Simulation summary

H/Si(100)-(2×1) with H-Si-Si-H dimers, etch step (*Si)2SiBr2 + HBr(g) → (*Si)SiBr3 + *SiH (HBr breaking the Si-Si back bond; once the site has reacted with 1 HBr), simulation cell of 1.18 nm² by RPBE//r2SCAN+rVV10 (remark: r2SCAN+rVV10 missed its lab check on barriers) -> barrier height ΔE‡ above the adsorbed pre-reaction complex 1.73 eV, E(TS) − E(separated reactants) 1.75 eV, reverse barrier height 1.90 eV
OH-terminated α-cristobalite SiO₂(101), 4.9 single SiOH/nm², reaction O-Hf(C5H5)(NMe2)2* + H2O → O-Hf(NMe2)2(OH)* + CpH (co-reactant's ligand exchange; following O-H* + HfCp(NMe2)3 → O-Hf(C5H5)(NMe2)2* + HNMe2; the grafted Hf is bonded to one O of the surface), A = 1.63 nm² per surface cell by r2SCAN+rVV10 (remark: this method missed its lab check on barriers; a higher saddle may lie on the way) -> ΔE‡ (from the adsorbed state) 1.07 eV, apparent activation energy (TS relative to the separated reactants) 0.28 eV, barrier for the back reaction of the adsorbed products 0.57 eV
Si0.5Ge0.5(100), with OH on each dimer's Si and H on its Ge, on alternate sides of the row, reaction BuSH → SBu* + H* (by S-H scission, opening one of the surface's Si-Ge bonds; BuSH = butanethiol), A = 1.22 nm² per cell by ωB97M-V//r2SCAN+rVV10 (remark: r2SCAN+rVV10 missed its lab check on barriers; one random arrangement of the alloy) -> barrier height measured from the adsorbed state 1.33 eV, apparent barrier (transition state vs. separated reactants) 0.66 eV
β-Si₃N₄(0001) with 6.0 × 10¹⁴ NH₂/cm² and 6.0 × 10¹⁴ NH/cm², etch step (*N)2(*NH)Si(OH) + H2O(g) → (*N)2Si(OH)2···*NH2 (H2O adding across the Si-N back bond (to *NH), with a neighbouring group of the surface as the proton's relay), simulation cell of 1.50 nm² by rev-vdW-DF2//r2SCAN+rVV10 (remark: r2SCAN+rVV10 missed its lab check on barriers) -> barrier height ΔE‡ above the adsorbed pre-reaction complex 1.95 eV, E(TS) − E(separated reactants) 1.42 eV, reverse barrier height 0.44 eV